Calculated properties

* sapphire (Al2O3), gallium–hafnium defect pair (Ga_Al–Hf_Al), charge +1, atom: Hf with 6 O at 1.98 to 2.11 Å, part of the defect: HSE06 ΔSCF on r2SCAN geometries (remark: such values missed their lab check, which had only other elements; the frozen core may make Hf's shifts 10 to 20% too large) Hf 4f core-level binding energy shift relative to substitutional Hf on the Al site in charge state +1 -0.04 eV
* monoclinic HfO2 (space group P21/c), nitrogen–copper defect pair (N_O–Cu_i), charge +2, on the O site with 3 Hf at 2.04 to 2.14 Å, atom: Hf with 6 O at 2.04 to 2.22 Å, 1 N at 2.16 Å and 1 Cu at 2.56 Å, 2.2 Å from the defect: HSE06 ΔSCF on r2SCAN geometries (remark: such values missed their lab check, which had only other elements; the frozen core may make Hf's shifts 10 to 20% too large) change in hafnium 4f binding energy from its perfect-crystal value 0.16 eV